Computed values

Formula; Case; Functional; Remark; Result
S/Ru(0001) with 4.0 S atoms nm⁻² adsorbed on the originally clean surface; lateral cell area of 0.76 nm²; r²SCAN+rVV10; from a provisional projection; "baseline mean ICOHP per surviving Ru–Ru back bond, prior to modification, surface Ru that goes on to bond 1 added S -1.57 eV; mean ICOHP of the intact Ru–Ru back bonds after modification, for surface Ru bonded to 1 added S -1.48 eV"
F-covered RuAl(110) at a coverage of 12.0 F atoms/nm², starting from the clean surface; lateral cell area of 1.00 nm²; r²SCAN+rVV10; "a rebuilt layer, which a real surface needn't reach; from a provisional projection; r2SCAN+rVV10's magnetism here may be an artefact"; "initial mean ICOHP of the Al–Ru back bonds that survive modification, for surface Al that ends up lifted and bonded to 3 added F -2.08 eV; ⟨ICOHP⟩ of intact Al–Ru back bonds after modification (lifted surface Al carrying 3 added F) -1.87 eV"